Simulation summary

| crystal | space group | system | method | density of states within about 0.4 eV of the Fermi level [states/eV per atom] |
|---|---|---|---|---|
| PdAl$_{2}$ | No. 225 | molybdenum replacing aluminum (MoAl), sublattice concentration 1/32 | DFT (LDA) | 0.405 |
| TiTa$_{2}$Mo$_{6}$ | No. 162 | silver replacing molybdenum (AgMo), sublattice concentration 1/18 | DFT (LDA) | 0.764 |